First-principles data

Crystal	Case	Theory	Remark	Nuclear quadrupole interaction constant C_Q(¹¹⁵In) [MHz]
amorphous oxide of In and Zn in the atomic ratio 5:1	In atom (bonded to 5 O; to 6 O without the defect; 3.34 Å from the defect) at interstitial H (charge -1; as a hydroxyl; nearest metals In at 2.7 Å, In at 2.7 Å, In at 2.9 Å, In at 3.3 Å and In at 3.3 Å)	LAK on r2SCAN geometries	such values missed their lab check, which had only other elements; a learned potential made the glass; metals trap two of the electrons, and in HSE06 such forms are almost never as stable as charge +1; includes a lasting rearrangement of the glass	-247